Computed values

* ordered PtAl0.25Ga0.75 (space group Im-3m, no. 229): vdW-DF3-opt2 ΔH_f -0.6 eV atom⁻¹
* SrRh2P2 (space group P3221, no. 154): HSE06 ΔH_f -1.2 eV atom⁻¹
* PdAuIn4 (space group P4/mmm, no. 123): PBEsol ΔH_f -0.3 eV atom⁻¹
* CuInSn (space group P4/nmm, no. 129): vdW-DF3-opt1 (remark: doubtful: it includes the strain energy of another functional's geometry) ΔH_f 0.0 eV atom⁻¹
* Nb2Pd (space group I4/mcm, no. 140): PET-OMat-S (machine-learned potential) ΔH_f -0.1 eV atom⁻¹
* lithium niobate-type MgTiO3: LDA ΔH_f -3.3 eV atom⁻¹; vs lab value: MgTiO3 (geikielite, rhombohedral, R-3): formation enthalpy = -1573 kJ/mol, or -3.2601 eV/atom (298 K)
* HfTi2S5Se (space group P3m1, no. 156): HSE06+D3(BJ) ΔH_f -1.6 eV atom⁻¹
* La2CaSnO6 (space group R-3, no. 148): LDA ΔH_f -3.2 eV atom⁻¹
* TiRuCN (space group R-3m, no. 166): r²SCAN+SOC ΔH_f -0.4 eV atom⁻¹
* VMoSi4C6 (space group P3m1, no. 156): PBEsol ΔH_f 0.0 eV atom⁻¹
* Al4P2AsSb (space group P3m1): PBEsol ΔH_f -0.4 eV atom⁻¹
* CdMgZn3S2Te3 (space group Cm): r2SCAN ΔH_f -0.8 eV atom⁻¹
* BaPt2Sn2 (space group I4/mmm, no. 139): vdW-DF-cx (remark: doubtful: it includes the strain energy of another functional's geometry) ΔH_f -0.7 eV atom⁻¹
* HfPtO4 (space group I41md, no. 109): WC (remark: doubtful: it includes the strain energy of another functional's geometry) ΔH_f -2.0 eV atom⁻¹
* Rb2MgO2 (space group Ibam, no. 72): HSE06 ΔH_f -1.6 eV atom⁻¹
* W-phase MgYZn2: LDA ΔH_f -0.4 eV atom⁻¹
* Pb3Se2Te (space group C2/c, no. 15): r²SCAN+rVV10 ΔH_f -0.6 eV atom⁻¹
* HfZr2S6 (space group P-31m, no. 162): r²SCAN+D3(BJ) ΔH_f -1.9 eV atom⁻¹
* ordered Mg0.375Hg0.625S0.75Se0.25 (space group P3m1, no. 156): HSE06 (remark: doubtful: it includes the strain energy of another functional's geometry) ΔH_f -0.7 eV atom⁻¹
* HfPdCuIn (space group F-43m): r2SCAN ΔH_f -0.5 eV atom⁻¹
* GdSc4 (space group I4/mmm, no. 139): PET-OMat-S (machine-learned potential) ΔH_f 0.1 eV atom⁻¹
* Cu2ZnCl4 (space group P-42m, no. 111): r2SCAN ΔH_f -0.9 eV atom⁻¹
* ordered HgS0.4Se0.4Te0.2 (space group I-4m2, no. 119): PBEsol ΔH_f -0.2 eV atom⁻¹
* HfSnSe4 (space group C2/m, no. 12): r2SCAN (remark: doubtful: it includes the strain energy of another functional's geometry) ΔH_f -0.9 eV atom⁻¹